r2SCAN+rVV10 gives the etch step (*Ge)(*GeH)2Ge(OH) + H2O(g) + NH3(g) → (*Ge)(*GeH)Ge(OH)2 + *GeH2 + NH3(g) (H2O breaking the Ge-Ge chain bond, with NH3 as the proton's relay) on H/Ge(110) at a coverage of one H on every top-layer Ge atom (periodic slab with a lateral area of 1.36 nm²) a zero-point correction to the activation barrier (from the adsorbed state) of -0.14 eV, a zero-point correction to the transition-state energy (relative to the separated reactants) of 0.04 eV, a zero-point correction to the co-adsorption energy of both molecules before reaction of 0.18 eV and a zero-point correction to the reaction energy (from the separated reactants to the separated products) of 0.00 eV. r2SCAN+rVV10 predicts that the reaction La-O-H* + SiH(NMe2)3 → La-O-SiH(NMe2)2* + HNMe2 (next cycle's ligand exchange; following O-H* + LaCp3 → O-La(C5H5)2* + CpH and then O-La(C5H5)2* + H2O → O-La(C5H5)(OH)* + CpH and then O-La(C5H5)(OH)* + H2O → O-La(OH)2* + CpH; the grafted La is bonded to two O and two OH of the surface) on hydroxylated α-cristobalite SiO2(101) (single silanols, 4.9 OH/nm²) (periodic cell with a 1.63 nm² cross section) (remark: the reference surface relaxed to a lower form; the starting fragment isn't quite the equation's) has a zero-point correction to the activation barrier (from the adsorbed state) of 0.00 eV, a zero-point correction to the transition-state energy (relative to the separated reactants) of 0.06 eV, a zero-point correction to the adsorption energy before reaction of 0.07 eV and a zero-point correction to the reaction energy (from the separated reactants to the separated products) of 0.02 eV. r2SCAN+rVV10 gives the reaction Ru(dmbd)(CO)3 → Ru(dmbd)(CO)2* + CO (neutral ligand's displacement; dmbd = 2,3-dimethylbutadiene) on hydroxylated monoclinic HfO2(-111) with 2.3 terminal and 2.3 bridging OH/nm² (1.31 nm² slab cell) a zero-point correction to the activation barrier (from the adsorbed state) of -0.06 eV, a zero-point correction to the transition-state energy (relative to the separated reactants) of -0.05 eV, a zero-point correction to the adsorption energy before reaction of 0.01 eV and a zero-point correction to the reaction energy (from the separated reactants to the separated products) of -0.07 eV. r2SCAN+rVV10 gives the etch step (*N)3SiF + HF(g) → (*N)2SiF2 + *NH (HF breaking the Si-N back bond) on amorphous Si3N4 with 4.3 NH2 and 4.3 NH per nm² (at the Si that starts bonded to F at 1.61, N at 1.74, N at 1.74 and N at 1.75 Å, whose 1.75 Å bond breaks, 1.16 nm² cell) (remark: a proton is already shared or passed in the adsorbed state; one patch of a glass that a learned potential made; one site of one small amorphous model; the surface is metastable, as it has a lower form) a zero-point correction to the activation barrier (from the adsorbed state) of -0.05 eV and a zero-point correction to the adsorption energy before reaction of 0.08 eV.